| Crystal | Symmetry | System | Functional | Remark | Result |
|---|---|---|---|---|---|
| Ge₅Si(001) surface | P2₁/m | 9.7 Å layer with hydrogen surface passivation | r²SCAN+SOC | - | ionization energy 4.5 eV |
| LaScZn2 | P4/mmm | (110) surface, 9.7 Å film | PBEsol | - | surface energy γ 1.1 J m-2 |
| ThPtIn | P-62m | - | r2SCAN | - | electronic density of states near the Fermi level (within about 0.2 eV) 0.402 states/eV per atom |
| HfRuPtSi₂ | I4̄m2 | neutral Pt on the Ru site (Pt_Ru), 45-site supercell, all Δμ = 0 relative to the elemental phases | r2SCAN | - | E_f 0.2 eV |
| Ti5Fe4Rh | P4/mmm | - | PBEsol | - | volume 13 A^3/atom |
| Ba₃FeO₄ | R3̄c | neutral O-site vacancy (V_O) (next to 1 Fe), calculated in a cell of 32 atoms | PBEsol+U | - | theoretical largest energy gap near the Fermi level 1.109 eV; theoretical energy separation between the highest filled and lowest empty states 0.029 eV |
| Sr₂Ti₂Bi₂OF₂(100) surface | I4/mmm | 4.1 Å slab | PET-OMat-S (machine-learned potential) | - | surface energy γ 0.6 J m-2 |
| TiFeAs | P6̄2m | - | r2SCAN | - | electronic density of states near the Fermi level (within about 0.4 eV) 0.733 states/eV per atom |
| VMnAl₂(110) surface | F4̄3m | 16.6 Å slab | HLE16 | doubtful | work function φ 5.0 eV |
| Rb₂MgCdF₆ | P4/mmm | Br replacing F (Br_F) (next to 2 Cd), 1 out of 18 | HSE06 | - | ΔE_sub 3.3 eV |
| TiSnTaS₆ | Cm | neutral Sn interstitial (Snᵢ), calculated in a cell of 27 atoms | rVV10 | - | electronic density of states near the Fermi level (within about 0.4 eV) 0.360 states/eV per atom |
| barium iridate | C2/c | K replacing Ba (K_Ba) (10-fold site), 1 out of 6 | MACE-MPA-0 (machine-learned potential) | - | ΔE_sub 2.6 eV |